DFT results

According to r2SCAN meta-GGA, an O atom (bonded to 2 Ga and 1 Zn; 2.62 Å from the defect) at an O vacancy (charge 0; the missing O was bonded to 3 Ga; nearest metals Ga at 1.6 Å, Ga at 1.7 Å, Ga at 2.4 Å, Ga at 2.8 Å and Zn at 3.1 Å) in amorphous ternary oxide containing gallium and zinc in a mole ratio of 2 to 1 (remark: such values missed their lab check; a learned potential made the glass; includes a lasting rearrangement of the glass) has a ¹⁷O C_Q of 5.23 MHz and an electric field gradient asymmetry parameter of 0.32.
According to r2SCAN meta-GGA, amorphous In-Mg oxide (In:Mg = 5:1) (remark: a learned potential made the glass; not checked against measurements) has a proportion of In atoms with CN = 4 of 3 %, a proportion of In atoms with CN = 5 of 41 %, a proportion of In atoms with CN = 6 of 56 % and a proportion of In atoms with CN = 7 of 1 %.
According to r2SCAN+rVV10, free-standing GeO2 in the rutile structure (P42/mnm, (100) slab, thickness = 6 cation layers) (bare) (remark: not checked against measurements; the k-mesh can miss a band edge) has an electron affinity (EA) based on the bulk conduction band edge, averaged over the top and bottom surfaces of 6.18 eV.
At the r2SCAN+rVV10 level, adsorbed Mo(CO)6 on clean Pnma NiSi(010), with b the shortest cell edge (coverage 0.89 per nm², intact) (remark: the thin slab distorts; the surface is metastable, as it has a lower form; at best metastable, as a reacted form is lower in r2SCAN+rVV10; a bond of the surface opens) shows a Bader net charge on the adsorbed molecule or its fragments of -2.38 e and a Δφ upon adsorption of 0.17 eV.
At the HSE06-D3(BJ)//r2SCAN+rVV10 level, the reaction C6H11O* + H* → C6H12O at a full inhibitor layer of 3-hexyne (bound by hexyne + H* → C6H11*; 2.7 per nm²) on amorphous MoO3 with 4.1 OH per nm² (a model of molybdenum's native oxide) (1.46 nm² cell) (remark: r2SCAN+rVV10 missed its lab check on layers' densities and losses; one patch of a glass that a learned potential made; the reference surface relaxed to a lower form) shows an Ea of 1.33 eV, a ΔE_rxn (adsorbed products) of 0.87 eV, a reaction energy ΔE, products fully separated of 2.52 eV and an E_des of the gaseous product of 1.65 eV.
At the optB88-vdW//r2SCAN+rVV10 level, the reaction Mo(CO)6 → MoC6O6(NH2)* (in which the surface's Si-N bond parts, with what it took from the surface in brackets) at a full inhibitor layer of HCOOH (bound by HCOOH + NH2* → CHO2* + NH3; 4.3 per nm²) on amorphous Si3N4 with surface densities of 4.3 NH2 and 4.3 NH per nm² (1.16 nm² cell) (remark: not checked against measurements; its edge-sharing tetrahedra may be unusually reactive; one patch of a glass that a learned potential made; the slab has a lower form) shows an apparent activation energy relative to the separated reactants of 0.75 eV, an activation barrier from the adsorbed state of 1.46 eV, a TS energy on the inhibited surface relative to that on the uninhibited surface, each at its best site of -0.15 eV and an energy of the adsorbed products relative to the separated reactants of -0.75 eV.
According to r2SCAN-D4//ωB97X-D3(BJ), gaseous InBr (name: indium monobromide) (remark: not checked against measurements) has an ionisation energy (vertical) of 9.18 eV, an adiabatic IE of 9.16 eV, an EA_vert of 0.53 eV, an EA_ad of 0.65 eV and a VDE (anion) of 0.70 eV.
At the r2SCAN+rVV10 level, an N dangling-bond defect (two Si back bonds) near the nitrogen-incorporated SiO2/Si(001) interface (1.9 Å into the amorphous SiO2 from interface 2, total charge 0, reaction: N-H + H′2 → N-H′ + HH′) (remark: one path at one site in one model; the same calculation in HSE06 missed its lab check) shows an activation barrier in the forward direction of 3.53 eV, a reverse activation energy of 3.53 eV and a ΔE_rxn of 0.00 eV.
According to r2SCAN+rVV10, tetrakis(dimethylamido)hafnium adsorbed on a full inhibitor layer of pivalic acid (bound by tBuCOOH → C5H9O2* + ½ H2; 3.4 per nm²) on clean (111) surface of copper (1.48 nm² cell) has a minimum distance between hydrogen atoms of the molecule and hydrogen atoms of the inhibitors of 2.27 Å, a z-position of the precursor Hf relative to the top heavy atom of the undisturbed layer of 4.0 Å and a Bader charge of the adsorbate of 0.01 e.
According to a collision-limit estimate on CCSD(T)//PBE0-D3(BJ), the gas-phase reaction SiMe2Cl2 → SiMe2Cl + Cl (remark: not checked against measurements) has a log10 of the upper limit to the high-pressure-limit rate constant (s⁻¹) at 200 °C of -35.0, a log10 of the upper limit to the high-pressure-limit rate constant (s⁻¹) at 300 °C of -25.9 and a log10 of the upper limit to the high-pressure-limit rate constant (s⁻¹) at 400 °C of -19.5.
At the r2SCAN meta-GGA level, N_O in amorphous In-Ga-Zn-O (In:Ga:Zn = 1:1:2) (at an O site originally bonded to Zn at 1.97 Å, In at 2.12 Å, In at 2.17 Å, In at 2.30 Å) (remark: a learned potential made the glass; not checked against measurements, and a related check on crystals missed; a single hole may be bound too weakly; one site in one model) shows a (+/0) charge transition level below the CBM of 0.82 eV, a (0/−) charge transition level below the CBM of 0.71 eV, a (+/0) charge transition level above the VBM of 0.53 eV and a (0/−) charge transition level above the VBM of 0.65 eV.
At the ωB97M-V//ωB97X-D3(BJ) level, gaseous NiH(acac) (acac: acetylacetonate) (remark: the singlet is spin-contaminated, so the true gap may be twice this) shows a S–T gap (E_singlet − E_triplet) of 28.2 kJ mol⁻¹.
At the ωB97X-D3(BJ) level, gaseous PtOCl (name: chlorooxoplatinum) (remark: a ground state's spin is unsure) shows a zero point energy (ZPE) of 0.088 eV.
According to scalar-relativistic r2SCAN, a single gas-phase pair of neutral Ni and Kr atoms (lowest electronic state found, relative to the separate atoms) (remark: not checked against measurements) has an interaction energy at a separation of 1.2 Å of 40.56 eV, an interaction energy at a separation of 1.3 Å of 25.55 eV, an interaction energy at a separation of 1.4 Å of 15.99 eV, an interaction energy at a separation of 1.5 Å of 9.908 eV, an interaction energy at a separation of 1.6 Å of 6.084 eV and an interaction energy at a separation of 1.8 Å of 2.337 eV.
At the LAK on r2SCAN geometries level, a Ga atom (bonded to 5 O; 3.63 Å from the defect) at interstitial H (charge -1; as a hydroxyl; nearest metals Zn at 2.3 Å, Zn at 2.4 Å, Ga at 2.4 Å, Zn at 2.7 Å and Zn at 2.9 Å) in amorphous mixed oxide of indium, gallium and zinc in the atomic proportions 1:3:6 (remark: such values missed their lab check; a learned potential made the glass; metals trap two of the electrons, and in HSE06 such forms are almost never as stable as charge +1) shows a C_Q (e²qQ/h) of ⁷¹Ga of -18.7 MHz.
According to transition-state theory on r2SCAN+rVV10 with rev-vdW-DF2's prefactor, a single Nb adatom on a clean TiN(111) slab terminated by Ti (remark: this method missed its lab check on barriers; the program warned about an electronic state; the slab's magnetism may be an artefact) has a hop frequency per pathway in the easiest direction at 25 °C of 1e+09 s⁻¹, a hop frequency per pathway in the easiest direction at 100 °C of 4.8e+09 s⁻¹, a hop frequency per pathway in the easiest direction at 250 °C of 2.8e+10 s⁻¹ and a hop frequency per pathway in the easiest direction at 400 °C of 7.6e+10 s⁻¹.
At the r2SCAN meta-GGA level, a Ga atom (bonded to 4 O; 2.20 Å from the defect) at an O vacancy holding one H (charge +1; as H on metal; the missing O was bonded to 1 In, 1 Ga and 1 Zn; nearest metals Zn at 1.8 Å, Ga at 2.2 Å, In at 2.2 Å, Ga at 3.2 Å and Zn at 3.7 Å) in reduced-density amorphous InGaZnO4 (ρ = 4.75 g cm⁻³) (remark: such values missed their lab check; a learned potential made the glass) shows a C_Q (e²qQ/h) of ⁷¹Ga of 22.3 MHz and an electric field gradient asymmetry parameter of 0.79.
At the ωB97X-D3(BJ) level, gaseous RhCl2Br⁺ (quartet, cation of: bromodichlororhodium) (remark: a ground state's spin is unsure) shows a Hirshfeld partial charge on rhodium of 0.61 e, a Hirshfeld charge per Cl atom of 0.06 e, a Hirshfeld partial charge on bromine of 0.28 e, a spin population (Hirshfeld) of the rhodium atom of 1.61, an integrated spin density on each Cl atom (Hirshfeld partitioning) of 0.41 and a spin population (Hirshfeld) of the bromine atom of 0.56.
According to CCSD(T)//ωB97X-D3(BJ), gaseous GaMe(tBu) (name: (tert-butyl)(methyl)gallium) (remark: not checked against measurements) has an ionisation energy (vertical) of 6.68 eV, an adiabatic IE of 5.78 eV, an EA_vert of 0.81 eV, an EA_ad of 1.19 eV and a VDE (anion) of 1.45 eV.
According to ωB97X-D3(BJ), gaseous SiFClBrI⁻ (doublet, anion of: bromochlorofluoroiodosilane) has a zero point energy (ZPE) of 0.159 eV, a lowest harmonic vibrational wavenumber of 63 1/cm and a harmonic wavenumber of the highest-frequency mode of 822 1/cm.
At the DFT (PBEsol) level, a single Ir atom adsorbed on the Ta(110) surface at a biaxial tensile strain of 1.5% (remark: not checked against measurements) shows an Ed (hopping, easiest direction) of 0.827 eV.
According to r2SCAN meta-GGA, a threefold-coordinated In atom (two P neighbors, one O neighbor, one dangling bond) near the Al2O3/In-terminated InP(001) interface (0.5 Å into the InP from interface 1, the upper cation-terminated (001) face of InP against Al2O3, total charge +1, reaction: In-H + H on an anion → bare In + H2) (remark: one path at one site in one model; an end point may not be fully relaxed; not checked against measurements) has an E_initial w.r.t. isolated dangling bond (q = 0) + H2(g) + hole at the InP VB edge of -1.30 eV.
According to DFT (PBEsol), oxygen atoms inserted at random interstitial positions in Mo3Al (No. 223) (6.2 per 100 lattice sites) has a density of states at the Fermi level of 0.50 states/(eV atom).
At the ωB97M-V/C-PCM//B3LYP-D4 level, the wet-etch step in which H3PO4 in water breaks the Ga-As bond of the GaAs cluster model Ga(OH)2(H2O)-AsH2 (no further explicit waters, etchant at 1 mol/L, a path on which the metal first binds the new group) (remark: this method missed its lab check; the metal has fewer neighbors than in many solids, so may react far more easily than its film; the metal may hold too few waters; ωB97M-V's barriers on metals are below measured ones) shows a largest free energy barrier at 25 °C measured from the reactants or any preceding minimum of 85.6 kJ mol⁻¹ and a common logarithm of the transition-state theory (TST) rate per bond per second in 1 molar etchant at 25 °C of -2.2.
At the ωB97M-V/SMD//B3LYP-D4 with 12 explicit outer waters level, [Ce(C6H4O2)(H2O)6]+ in aqueous media (dodecahedral, doublet, ligand bound by 2 phenolic O; ligand, in any protonation state: catecholate) shows a total charge on the outer waters from IAO population analysis of 0.16 e.
At the B2GP-PLYP-D3(BJ)//ωB97X-D3(BJ) level, gaseous B(SiCl3)Cl2 (name: dichloro(trichlorosilyl)borane) (remark: not checked against measurements) shows an ionisation energy (vertical) of 10.65 eV, an adiabatic IE of 9.85 eV, an EA_vert of 0.99 eV, an EA_ad of 1.52 eV and a VDE (anion) of 2.00 eV.
At the RPBE level, the asymmetric 52.2° Σ75 CSL boundary (3 -4 0)/(2 -11 10) decorated with sulfur in RuAl (structure type CsCl) (lowest arrangement found, 3.0 solute atoms per nm²) (remark: not checked against measurements; the solute changed the boundary's structure) shows an average segregation energy per impurity atom with respect to its preferred site in bulk RuAl (negative = favourable) of -3.57 eV.
According to B3LYP-D4/C-PCM, the first saddle point along the Si–Sn bond-breaking path for Si(OH)3-SnH3 (SiGeSn cluster model) + H2O in the aqueous phase (3 further explicit waters, in pure water, associative path; at this point: Si-O forms) has a length of the Si–Sn bond to the leaving group of 2.575 Å, a magnitude of the imaginary wavenumber of 94 1/cm, a forming Si–O bond distance of 2.243 Å and an angle between the forming bond and the leaving-group bond of 80 °.
According to r2SCAN-D4//ωB97X-D3(BJ), dissociative electron capture by gaseous Ta(NH2)3 to form the Ta(NH2)2⁻ anion and neutral NH2 (remark: not checked against measurements) has a thermochemical threshold at 0 K of 3.99 eV.
According to scalar-relativistic Hartree-Fock, a single gas-phase pair of neutral Li and Br atoms (lowest electronic state found, head-on collision, by centre-of-mass energy) (remark: not checked against measurements) has a distance of closest approach at 1 eV of 1.522 Å, a distance of closest approach at 3 eV of 1.436 Å, a distance of closest approach at 10 eV of 1.249 Å, a distance of closest approach at 30 eV of 0.987 Å, a distance of closest approach at 100 eV of 0.685 Å and a distance of closest approach at 300 eV of 0.4788 Å.
At the PBE0-D3(BJ)//ωB97X-D3(BJ) level, gaseous MgCl(NHMe) (name: chloro(methylamido)magnesium) (remark: not checked against measurements) shows an ionisation energy (vertical) of 8.25 eV, an adiabatic IE of 7.95 eV, an EA_vert of 0.22 eV, an EA_ad of 0.79 eV and a VDE (anion) of 1.46 eV.
According to r2SCAN+rVV10, the reaction SiH3* + H* → SiH2* + H2(g) (elimination from an adsorbed fragment; the group's H leaves with the other site's H) at the two atoms of one dimer (Ge-SiH3 and Ge-H) on otherwise H-covered Ge(001)-2×1 (2.56 nm² cell) (remark: not checked against measurements; a structure isn't fully relaxed; the path's product lies well above the lowest) has a reaction energy including product desorption of 2.31 eV and a desorption energy of the gas-phase product of 0.03 eV.